{"formula": "SrRh2SiAs", "sg": "I4mm", "xc": "GGA-PBEsol", "C33 [GPa]": 108.0, "C44 [GPa]": 71.39, "directionally averaged bare plasma frequency [eV]": 3.519, "unscreened plasma energy in the basal plane [eV]": 3.302, "intraband plasma energy for polarisation parallel to the c axis [eV]": 3.917, "directionally averaged resistivity–mean free path product [10⁻¹⁶ Ω m²]": 17.06}
{"formula": "geikielite (MgTiO3)", "sg": "R-3", "xc": "HSE06+BSE", "binding energy of the first direct exciton [eV]": 0.924, "lowest dipole-allowed exciton energy [eV]": 4.357, "n at 589 nm including e–h interaction": 2.238, "measured": "refractive index 2.19 (geikielite (hexagonal), mean index)"}